First-principles data

MgAgCa2 [P2_1/m] | r²SCAN+D3(BJ) | energy of formation -0.15 eV/atom
FeV [Pm-3m] | DFT (r2SCAN) (remark: doubtful: it includes the strain energy of another functional's geometry) | energy of formation -0.01 eV/atom
MoTiSe2Te2 [P3m1] | DFT (LDA) (remark: doubtful: it includes the strain energy of another functional's geometry) | energy of formation -0.62 eV/atom
Ru2Pt5Pd5 [Pmma], (2+2) SL | DFT-PBEsol | energy of formation 0.06 eV/atom
ordered GaP0.5Sb0.5 [C2/m] | DFT (r2SCAN) (remark: doubtful: it includes the strain energy of another functional's geometry) | energy of formation 0.01 eV/atom
CuLiGeSe3 [P1], (2+2) SL | DFT (r2SCAN) (remark: doubtful: it includes the strain energy of another functional's geometry) | energy of formation -0.60 eV/atom
Sc2SeSF2 [Pmm2], (3+3) SL | DFT-PBEsol | energy of formation -2.71 eV/atom
Rh2LaSi2N [I4/mmm] | SCAN (remark: doubtful: it includes the strain energy of another functional's geometry) | energy of formation -1.32 eV/atom
Rh3Pt3Zr4Hf2 [Pmmm], (1+1) SL | DFT (r2SCAN) | energy of formation -1.08 eV/atom
PtYbSb [F-43m] | DFT-PBEsol | energy of formation -0.97 eV/atom
Sc4SbAsS2 [R-3m], (2+2) SL | optB88-vdW (remark: doubtful: it includes the strain energy of another functional's geometry) | energy of formation -1.65 eV/atom
Pb3SeSI2 [P2/m], (2+2) SL | PET-MAD-S 1.6 (machine-learned potential) | energy of formation -0.79 eV/atom
Ga2Mn2Se5, ultrathin sheet | r²SCAN+rVV10 (remark: not the ground state) | energy of formation -0.77 eV/atom
ZnRu4V2Si [P4/nmm], (2+2) SL | DFT (r2SCAN) | energy of formation -0.55 eV/atom
Rh3Co3V2 [R-3m], (1+1) SL | r²SCAN+rVV10 (remark: doubtful: it includes the strain energy of another functional's geometry) | energy of formation -0.15 eV/atom
VB [Pnma] | DFT (LDA) (remark: doubtful: it includes the strain energy of another functional's geometry) | energy of formation -0.91 eV/atom; vs experiment: VB (Cmcm): formation enthalpy = -138.49 kJ/mol, or -0.71768 eV/atom (298 K)
ordered InBr0.5Cl0.5 [Pmmn], (2+2) SL | DFT (LDA) (remark: doubtful: it includes the strain energy of another functional's geometry) | energy of formation -0.85 eV/atom
L10 PtV | optB86b-vdW | energy of formation -0.57 eV/atom
Sb3S2 [R-3m] | DFT (r2SCAN) | energy of formation -0.07 eV/atom
Zr3Ta3Ir2 [R32] | hybrid DFT (HSE06) (remark: doubtful: it includes the strain energy of another functional's geometry) | energy of formation -0.49 eV/atom
ordered Sn0.5Ge0.5S [P2_1/c], (2+2) SL | rev-vdW-DF2 | energy of formation -0.49 eV/atom
FeRh3 [P6_3/mmc] | MACE-MPA-0 (machine-learned potential) | energy of formation -0.04 eV/atom
ordered Sn0.5Ge0.5Se2 [P222_1], (2+2) SL | MACE-MPA-0+D3(BJ) (machine-learned potential) | energy of formation -0.30 eV/atom
Ta4W2TiAl [P4/mmm], 2 + 2 superlattice | DFT (LDA) (remark: doubtful: it includes the strain energy of another functional's geometry) | energy of formation -0.03 eV/atom